## Sc₂TeS₂(010) [Immm, No. 71]
r²SCAN results
surface energy per unit area: 0.41 J/m²

## CdZnSi₂As₄ [I-4, No. 82]
HSE results
calculated minimum direct band gap: 1.69 eV
calculated electronic band gap Eg with SOC included: 1.61 eV

## LuScZrWRu4 [R3m], (0001) surface
r²SCAN results
surface energy per unit area: 2.22 J/m²

## Hf3Pt4 [R-3]
r²SCAN results
calculated density: 17.57 g/cm3
energy above the lowest-energy combination of other phases: 31 meV/atom
energy of cohesion: 7.15 eV/atom
density of states at the Fermi energy: 0.48 per eV per atom

## CuNbSe2 [P63mc]
r²SCAN+rVV10 results
formation energy per atom: -0.62 eV/atom

## Ga₈Al₇BiAs₁₆ [I-42m, No. 121]
HSE results
calculated density: 4.72 g/cm3
energy above the lowest-energy combination of other phases: 55 meV/atom

## LiP₃H₂ [Pna2₁, No. 33]
r²SCAN results
energy above the lowest-energy combination of other phases: 26 meV/atom

## Sr₂IrTaO₆(011) [P2₁/c, No. 14]
r²SCAN results
remark: may be polar
surface energy per unit area: 1.65 J/m²